Calculated properties

formula, space group, system, theory, remark, result
ordered W0.5Mo1.5O3, "R3, no. 146", temperature: 300, Boltzmann equation in r²SCAN+U, without scattering by spins, mean lattice thermal conductivity in r2SCAN+U at 300 K 18.7 W/(m K); lattice thermal conductivity in its worst direction at 300 K by the Boltzmann equation in r2SCAN+U 14.52 W/(m K); ratio of the best direction's lattice thermal conductivity to the worst's at 300 K by the Boltzmann equation in r2SCAN+U 1.87
α-SnSe, Pnma, (210) surface, r2SCAN meta-GGA, -, surface energy 0.2 J/m²
ScNb2CN2, "P-3m1, no. 164", -, r2SCAN meta-GGA, -, volume 11 Å³ per atom
calcium ferrite-type NaScTiO4, -, -, r2SCAN meta-GGA, -, volume 11 Å³ per atom